Calculated properties

## HZO [Pc, #7], gallium–scandium complex (Ga_Hf–Sc_Hf), polar orthorhombic phase, Hf and Zr in alternate (001) planes, charge -1, spin 1/2, about C1 symmetry, nucleus: Hf with 7 O at 2.03 to 2.26 Å, 3.75 Å from the atom with the most spin
PBEsol on HSE06 geometries results
remark: this charge is never the stable one; the isotropic part lacks core polarization
Hf-177 isotropic HFCC: -5.76 MHz
¹⁷⁷Hf dipolar HFC A_dip (A∥ = A_iso + 2A_dip): 0.09 MHz